{"compound": "reaction 3 Ir(Me-amd)(CO)2(g) + 10 SiH3Cl(g) → Ir3Si5(s) + 3 CH3CHNCH3(g) + 5 SiCl2(g) + 3 HCN(g) + 6 CO(g) + 33/2 H2(g)", "system": "Me-amd: N,N'-dimethylacetamidinate", "method": "ωB97M(2) with measured sublimation enthalpies and rev-vdW-DF2's formation energy of the solid", "remark": "the same calculation in ωB97M-V missed its lab check", "reaction enthalpy at 298 K [eV]": 9.63}
{"compound": "the reaction Ru(PF3)5(g) + 5 N2O(g) → Ru(s) + 5 POF3(g) + 5 N2(g)", "method": "CCSD(T) with measured sublimation enthalpies", "reaction enthalpy at 298 K [eV]": -17.57}
{"compound": "the reaction 3 MoO2Cl2(g) + 4 H2(g) → Mo(s) + 2 MoOCl3(g) + 4 H2O(g)", "method": "ωB97M-V with measured sublimation enthalpies", "remark": "this method missed its lab check", "reaction enthalpy at 298 K [eV]": -1.81}
{"compound": "the reaction 5 Nb(CH3)3Cl2(g) + 3 SiCl4(g) + 37/2 H2(g) → Nb5Si3(s) + 15 CH4(g) + 22 HCl(g)", "method": "CCSD(T) with measured sublimation enthalpies and rev-vdW-DF2's formation energy of the solid", "reaction enthalpy at 298 K [eV]": -5.23}
{"compound": "reaction Ru(acac)3(g) + 4 SiH2I2(g) → RuSi(s) + SiI4(g) + 3 CH3CHO(g) + 2 CH3CCH(g) + 2 SiI2(g) + 3 CO(g) + 9/2 H2(g)", "system": "acac: acetylacetonate", "method": "ωB97M-V with measured sublimation enthalpies and rev-vdW-DF2's formation energy of the solid", "remark": "this method missed its lab check", "reaction enthalpy at 298 K [eV]": 7.83}
{"compound": "reaction 1/2 [RhCl(CO)2]2(g) + 1/2 chd(g) → Rh(s) + 1/2 C6H6(g) + 2 CO(g) + HCl(g)", "system": "chd: 1,3-cyclohexadiene", "method": "ωB97M-V with measured sublimation enthalpies", "remark": "this method missed its lab check", "reaction enthalpy at 298 K [eV]": 0.40}
{"compound": "reaction Ni(Me-amd)2(g) + Si2H6(g) → NiSi2(s) + HMe-amd(g) + CH3NCCH2(g) + CH2NH(g) + 3 H2(g)", "system": "HMe-amd: N,N'-dimethylacetamidine, Me-amd: N,N'-dimethylacetamidinate", "method": "ωB97M(2) with measured sublimation enthalpies and rev-vdW-DF2's formation energy of the solid", "remark": "the same calculation in ωB97M-V missed its lab check", "reaction enthalpy at 298 K [eV]": 0.59}
{"compound": "reaction Ir(EtCp)(cod)(g) + 9/2 CH3CH(CH3)OH(g) → Ir(s) + 9/2 CH3C(CH3)O(g) + 15/2 C2H4(g)", "system": "cod: 1,5-cyclooctadiene", "method": "ωB97M(2) with measured sublimation enthalpies", "remark": "the same calculation in ωB97M-V missed its lab check", "reaction enthalpy at 298 K [eV]": 6.18}
{"compound": "reaction MoH2Cp2(g) + 2 SiCl4(g) + 4 H2(g) → MoSi2(s) + 2 CpH(g) + 8 HCl(g)", "method": "ωB97M(2) with measured sublimation enthalpies and rev-vdW-DF2's formation energy of the solid", "remark": "the same calculation in ωB97M-V missed its lab check", "reaction enthalpy at 298 K [eV]": 4.75}
{"compound": "reaction Al(CH3CH(CH2)CH3)3(g) + Ti(C6H6)2(g) → TiAl(s) + 21/8 CH3C(CH2)CH3(g) + 9/2 CH3CCH(g)", "method": "ωB97M-V with measured sublimation enthalpies and rev-vdW-DF2's formation energy of the solid", "remark": "this method missed its lab check", "reaction enthalpy at 298 K [eV]": 7.62}
{"compound": "reaction CoCp(CO)2(g) + 16/7 Al(CH3)3(g) → CoAl(s) + 9/7 Al(CH3)2Cp(g) + 2 CO(g) + 20/7 CH4(g)", "method": "ωB97M-V with measured sublimation enthalpies and rev-vdW-DF2's formation energy of the solid", "remark": "this method missed its lab check", "reaction enthalpy at 298 K [eV]": -2.58}
{"compound": "net ALD reaction TiBr4(g) + 3/2 Si2H6(g) → TiSi(s) + 9/2 H2(g) + 2 SiBr2(g)", "method": "CCSD(T) with measured sublimation enthalpies and rev-vdW-DF2's formation energy of the solid", "reaction enthalpy at 298 K [eV]": 2.26}